Simulation summary

1. rhombohedral BaGa₂TiO₆ (R3m): r2SCAN meta-GGA magnetic moment 0.00 μB per atom
2. triclinic Cu₂Hg₂O₅ (P1̄): r2SCAN+rVV10 magnetic moment 0.00 μB per atom
3. rhombohedral HgNi₃SbO₈ (R3̄m): HSEsol (remark: the magnetic order is undecided) magnetic moment 0.08 μB per atom
4. monoclinic Ir₂PdGe (Cm): r2SCAN meta-GGA magnetic moment 0.00 μB per atom